Calculated properties

1. cubic W in No. 229, randomly distributed substitutional S on W sites, N_defects/N_sites = 12.0/100, static ions, directional average: LDA + Kubo-Greenwood on PBEsol geometries (remark: spin-orbit coupling, which is left out, would probably raise it; not fully relaxed) residual resistivity ρ0 101 micro-ohm cm, specific residual resistivity of the defects ρ0/c 8.4 μΩ cm per % of sites
2. hexagonal Ru in No. 194, randomly distributed substitutional Hf on Ru sites, N_defects/N_sites = 3.1/100, static ions, directional average: PBEsol + Kubo-Greenwood residual resistivity ρ0 13.2 micro-ohm cm, specific residual resistivity of the defects ρ0/c 4.2 μΩ cm per % of sites
3. cubic Al3Sc in No. 221, randomly distributed substitutional Zn on Al sites, c = 5.8/100 per lattice site, or 8% relative to Al sites only, static ions, directional average: r2SCAN + Kubo-Greenwood on PBEsol geometries residual resistivity ρ0 6.3 micro-ohm cm, specific residual resistivity of the defects ρ0/c 1.1 μΩ cm per % of sites
4. cubic NiAl in No. 221, randomly distributed substitutional P on Al sites, c = 6.1/100 per lattice site, or 12% relative to Al sites only, static ions, directional average: r2SCAN + Kubo-Greenwood on PBEsol geometries residual resistivity ρ0 22.7 micro-ohm cm, specific residual resistivity of the defects ρ0/c 3.7 μΩ cm per % of sites
5. amorphous Ti48W12N40, melt-quenched, atoms at rest: r2SCAN + Kubo-Greenwood on PBEsol geometries (remark: this method missed its lab check on glasses; a learned potential made the glass) residual resistivity 231 micro-ohm cm
6. non-crystalline Ti54Al36N10, quenched from the liquid, stationary atoms: r2SCAN + Kubo-Greenwood on PBEsol geometries (remark: this method missed its lab check on glasses; a learned potential made the glass) residual resistivity 214 micro-ohm cm
7. orthorhombic NiSi in No. 62, randomly distributed substitutional F on Si sites, c = 6.2/100 per lattice site, or 12% relative to Si sites only, static ions, directional average: PBEsol + Kubo-Greenwood (remark: many defects may have changed form on relaxing; a cell changed shape, which a film might not allow) residual resistivity ρ0 143 micro-ohm cm, specific residual resistivity of the defects ρ0/c 23 μΩ cm per % of sites
8. cubic Rh in No. 225, randomly distributed substitutional Mg on Rh sites, N_defects/N_sites = 5.8/100, static ions, directional average: LDA + Kubo-Greenwood on PBEsol geometries residual resistivity ρ0 19.1 micro-ohm cm, specific residual resistivity of the defects ρ0/c 3.3 μΩ cm per % of sites
9. non-crystalline Ir36Ta54N10, quenched from the liquid, stationary atoms: r2SCAN + Kubo-Greenwood on PBEsol geometries (remark: this method missed its lab check on glasses; not fully relaxed; a learned potential made the glass) residual resistivity 193 micro-ohm cm
10. cubic Mo in No. 229, randomly distributed substitutional Pt on Mo sites, N_defects/N_sites = 12.0/100, static ions, directional average: LDA + Kubo-Greenwood on PBEsol geometries residual resistivity ρ0 54.3 micro-ohm cm, specific residual resistivity of the defects ρ0/c 4.5 μΩ cm per % of sites